Compound & Space group & Functional & Remark & Formation energy per atom [eV/atom] \\
\hline
MgY3N & Pm-3m & DFT-HSE06 & doubtful: it includes the strain energy of another functional's geometry & -0.82 \\